Compound, System, Functional, Remark, "Zr 3d chemical shift due to final-state effects, relative to the same atom in the defect-free system [eV]"
orthorhombic Hf0.5Zr0.5O2(100) film on an amorphous SiO2 substrate, Zr atom (bonded to 6 O at 2.04 to 2.25 Å; 2.3 Å from the defect's centre; 1.0 Å into the orthorhombic Hf0.5Zr0.5O2 from the interface) at an O vacancy (charge -1; spin moment 1 μB; 0.3 Å into the orthorhombic Hf0.5Zr0.5O2 from the interface) in a stack, PBEsol ΔSCF on HSE06 geometries, "atoms' shifts narrowly missed their lab check; one small model of the interface; the alloy is an ordered stand-in; includes a move of the unpaired electrons, which photoemission may not show", -0.80